Calculated properties

α-Ga2O3 [R-3c], Hf on Ga's site, charge +1 by r2SCAN → d(Hf–O) for the 3 closest O atoms 2.00 angstrom, radial force constant kr between Hf and each of its 3 nearest O neighbours 12.4 eV/Å², interatomic distance r between Hf and its 4th–6th closest O atoms 2.13 angstrom, bond-stretching force constant k between Hf and its 4th through 6th closest O atoms 5.0 eV/Å²